formula	space group	theory	reflectance (λ = 450 nm) [%]	reflectance (λ = 550 nm) [%]	reflectance (λ = 633 nm) [%]	reflectance (λ = 650 nm) [%]
HfPd3Au2	Cmmm	r2SCAN	52	53	54	54
Hf5Ru4Pd	P4/mmm	r2SCAN	43	47	49	50
CuRuTi2	P4/mmm	r2SCAN	49	53	51	51
AlAu2Y6	Immm	r2SCAN	49	54	57	58
In2ZnCa4	R-3m	r2SCAN	54	52	47	47
ZnAuPdNb	P4mm	r2SCAN	42	57	64	66
Ag2PdCa5	Pbam	r2SCAN	57	66	72	72
AuNb5Ta2	I4/mmm	r2SCAN	53	63	67	67
ScIn2Se4	R-3m	r²SCAN+rVV10	27	18	17	18
Cu7Ni	Fm-3m	r2SCAN	60	69	72	72
GaMg3Ca4	P4/mmm	r2SCAN	55	61	64	65
Co2Sr2O5	Ima2	r²SCAN+U	23	21	18	17
FrIrCl6	R-3m	r²SCAN+rVV10	11	5	4	5
Ni2MgLa	Pnma	r2SCAN	57	58	59	59
Sc3AsSe2	Immm	r2SCAN	25	19	15	15
InAuDy	P-62m	r2SCAN	48	59	55	56
PtMnSr2O6	I4/m	r²SCAN+U	19	21	27	28
V3Rh2	I4/mmm	r2SCAN	62	64	67	67
Pt3Ti5O	P63/mcm	r2SCAN	52	50	58	58
HfTi2Al	Cmcm	r2SCAN	53	55	54	54
Al9MgSc2	P4/mmm	r2SCAN	68	71	68	67
Zn3RuY4	Pmmm	r2SCAN	49	50	47	46
CuPdSe4	C2/m	r2SCAN	69	72	71	71
Ta4Nb2C5	C2/m	r2SCAN	51	59	61	61
PdAsSe4	P2/m	r²SCAN+rVV10	44	48	47	46
SrMg9Ag2	I41/amd	r2SCAN	77	75	77	77
AuRu2Ti3	P4/mmm	r2SCAN	53	52	55	55
Ni9FeTi2	P4/mmm	r2SCAN	66	67	67	68
VMn2Rh	P4/mmm	r2SCAN	53	50	49	50
RuMnTaSi	F-43m	r2SCAN	57	56	53	53
La2Pt3Zn4Ga	P-4m2	r2SCAN	45	52	61	61
Ga3InCa4	Pmm2	r2SCAN	55	55	62	63